Computed values

Pb4Zn4S7Se (P3m1) (in the unit cell of Pb4Cd4S7Se) was studied in HSE06, where its calculated minimum direct band gap equals 1.281 eV.
MgZr2N (C2/m) was studied in MS0 (remark: doubtful), where its DOS near EF (about ±0.2 eV) equals 0.647 states/eV per atom and its mean Fermi speed equals 3.233 10⁵ m/s.
Within PET-MAD-S 1.6 (machine-learned potential), TaTiW2 (Fm-3m) is found to have a wavenumber of the lowest-lying optical phonon at the Brillouin zone centre (negative if imaginary) of 115.7 cm-1.
ScCuF6 (R-3m) was studied in MS-PBEl, where its maximum site-projected spin moment equals 1.148 μ_B.
ZnAs2Te (R3m) ((0001)-plane biaxial strain: +1%) was studied in HSE06+D3, where its unit-cell edge length a equals 4.027 Å, its c-axis length equals 21.32 Å, its density equals 5.702 g cm⁻³, its average nearest-neighbour interatomic distance equals 2.530 Å, its distance from arsenic to the closest atom in its first coordination shell equals 2.462 Å and its first-shell As bond distance (max.) equals 2.592 Å.
NbMnRhAl (F-43m) was studied in MACE-MPA-0 (machine-learned potential), where its volume equals 14 A^3/atom.
Hf2WS2Se4 (P3m1) was studied in MS1 (remark: doubtful: it includes the strain energy of another functional's geometry), where its enthalpy of formation equals -1.0 eV per atom.
Within PBEsol, Zn3Al2S5Se (R3) ((0001)-plane biaxial strain: +3%) is found to have a volume of 22 A^3/atom.
C2N2O6S2 (C2/c) (external pressure of 6 GPa) was studied in LDA, where its calculated band gap equals 3.6 eV.
Within PET-OMat-S (machine-learned potential), In2Al4N3P3 (P3m1) is found to have a bulk modulus of 96 GPa.
Within PBEsol, C15 ScIr2 (Fd-3m) (on the lattice of UIr2) is found to have a VRH Poisson's ratio of 0.290, an aggregate compressional wave velocity VP of 4.801 km/s, an aggregate shear-wave velocity VS of 2.611 km/s and a Debye temperature (elastic) of 336.6 K.
Within PBEsol, CdTlN3O6 (R3) is found to have an electron band mass of 2.20 m₀.
MnZn12 (Im-3) was studied in r2SCAN+rVV10, where its DOS near EF (about ±0.4 eV) equals 0.355 states/eV per atom, its electron spin polarization in an energy window around EF equals -10.19 % and its maximum site-projected spin moment equals 3.560 μ_B.
InBN2 (P3m1) (in the unit cell of GaBN2) was studied in r²SCAN, where its electron band mass equals 0.32 m₀.
Within SevenNet-l3i5 (machine-learned potential), Ti2AuNiCu2In2 (P-4m2) is found to have a volume of 16 A^3/atom.
Co2NiIn2 (R3m) was studied in PET-OMat-S (machine-learned potential) (remark: without LO-TO splitting), where its highest optical phonon frequency at Γ equals 210 cm-1.
Within PBEsol, Mg2CdS2Te (P3m1) is found to have an enthalpy of formation of -0.9 eV per atom.
BaHgZn2 (R3m) was studied in PET-MAD-S 1.6 (machine-learned potential), where its enthalpy of formation equals -0.3 eV per atom.
Zr5C4 (R-3m) was studied in MACE-MPA-0 (machine-learned potential) (remark: without LO-TO splitting), where its highest optical phonon frequency at Γ equals 632 cm-1.
Within MS-B86bl, CuAl2PSe2 (I-4m2) (remark: doubtful) is found to have an electron band mass of 0.53 m₀.
Within HSE06, Y6NbSe12 (R-3) is found to have a DOS near EF (about ±0.4 eV) of 0.419 states/eV per atom.
CH7Ga3O (P-1) (-1.2% biaxial strain in the (010) plane) was studied in HSE06+D3(BJ) (remark: doubtful), where its hole eff. mass (directional harmonic avg.) equals 1.002 m₀.
Within HISS, AlGa4NP4 (R3m) ((0001)-plane biaxial strain: -4.5%) is found to have a calculated minimum direct band gap of 1.061 eV.
Cd4MgHgSe4Te2 (Pmm2) was studied in r2SCAN+rVV10, where its volume equals 30 A^3/atom.